At the transition-state theory on PBEsol level, a single Zr atom adsorbed at an A-type, square-microfaceted step of Hf(0001) (remark: the same calculation in r2SCAN+rVV10 missed its lab check on barriers) shows a rate per path of hopping along the step's foot (25 °C) of 140 s⁻¹, a rate per path of hopping along the step's foot (100 °C) of 17000 s⁻¹, a rate per path of hopping along the step's foot (250 °C) of 4e+06 s⁻¹ and a rate per path of hopping along the step's foot (400 °C) of 8.3e+07 s⁻¹.